First-principles data

Task: estimate the HSE06 ΔSCF result for a Si atom (bonded to 4 Si at 2.32 to 2.38 Å; 2.5 Å from the defect's centre; 1.4 Å into the Si from the interface) at an O vacancy with added H (charge -1; 1.1 Å into the Si from the interface) in a stack of SiO2 on Si(001) (model 2) (remark: atoms' shifts narrowly missed their lab check; one small model of the interface; the passivant doesn't stay bonded at the defect; the frozen core made Si's shifts 12% too large in test molecules).
Answer: ΔE_B(Si 2p) referenced to the mean E_B inside the Si without the defect -0.60 eV

Q: What does r2SCAN ΔSCF give for C on Si's site next to interstitial N in diamond cubic Si (Fd-3m) (charge -1, atom: Si with 1 N at 1.63 Å, 1 C at 1.96 Å and 2 Si at 2.41 Å, 1.6 Å from the defect) (remark: such values missed their lab check; one k-point can split like atoms by about 0.3 eV; the frozen core may make Si's shifts 10 to 20% too large)?
A: The Si 2p core-level shift relative to the perfect crystal is -0.01 eV, the initial-state contribution to the Si 2p core-level shift relative to the perfect crystal is -0.31 eV and the screening contribution to the Si 2p binding-energy shift with respect to the pristine crystal is 0.30 eV.

Task: estimate the HSE06 ΔSCF result for a Si atom (bonded to 4 C at 1.70 to 1.90 Å; bonded to the added C; 4.0 Å into the 4H-SiC from the interface at the C face (000-1) of 4H-SiC) at interstitial C (charge -2; 5.9 Å into the 4H-SiC from the interface at the C face (000-1) of 4H-SiC) in a stack of SiO2 on the polar faces of 4H-SiC (remark: atoms' shifts narrowly missed their lab check; one small model of the interface; includes a wider rearrangement of the stack; atoms move off their sites; the frozen core made Si's shifts 12% too large in test molecules).
Answer: Si 2p binding energy minus its average over interior sites of the 4H-SiC without the defect -1.90 eV